First-principles data

Calculations on 2H-BaNiO3 in P63/mmc with hybrid DFT (HSE06) yield a calculated lowest direct bandgap of 3.193 eV.
With DFT (PBEsol), we obtain for Ba₃Fe₂PbO₉ in #164 (remark: not the ground state) a density of states within about 0.4 eV of the Fermi energy of 0.285 states/eV per atom, a spin polarization near the Fermi level of -25.93 % and a highest spin magnetic moment among all atomic sites of 2.827 μ_B.
With DFT (r2SCAN), we obtain for ScYN₂ in #65 an average volume per atom of 13.1 Å3/atom.
With DFT (r2SCAN), we obtain for Y4FeRuNi2 in I4/mmm a density of states within about 0.2 eV of the Fermi energy of 0.396 states/eV per atom.
Calculations on MgCu2Ga in P4/mmm with r2SCAN-L yield a density of states within about 0.2 eV of the Fermi energy of 0.281 states/eV per atom and a ⟨v_F⟩ of 10.60 10⁵ m/s.
With GFN1-xTB (tight binding), we obtain for ordered W₀.₂₅Mo₀.₇₅S₂ in #187 (under +2.25% shear between [11̄00] and [0001]) (remark: doubtful: it relaxed to a cell whose proportions differ from the given one's by over 8%; without LO-TO splitting) a highest optical phonon frequency at Γ of 443 cm^-1.
With hybrid DFT (HSE06), we obtain for Rh₃NiGa₂ in #164 a density of states within about 0.2 eV of the Fermi energy of 0.181 states/eV per atom, a spin polarization near the Fermi level of -15.19 % and a highest spin magnetic moment among all atomic sites of 1.384 μ_B.
With DFT (PBEsol), we obtain for CoPt4Ni in P4/mmm (+2.25% uniaxial strain along [100]) (remark: without LO-TO splitting) a highest optical phonon frequency at Γ of 248 cm^-1.